Compound  Space group  Functional  Elastic stiffness c44 [GPa]  ν (Hill average)  Polycrystalline longitudinal elastic wave velocity vl [km s⁻¹]  Transverse elastic wave velocity in the polycrystal [km s⁻¹]  ΘD (elastic) [K]
Hg2Zn3SSe4  R3m, rhombohedral  Stillinger-Weber (force field)  21.64  0.324  3.904  1.993  229.6